Calculated properties

We ran r2SCAN meta-GGA on the (01-11) surface of Ti2C in P-3m1 and found that its work function Φ is 3.96 eV.
We ran r2SCAN meta-GGA on Tc4V3Ti2 in P-3m1, no. 164 and found that its average energy of a set of vacancies is 3.12 eV.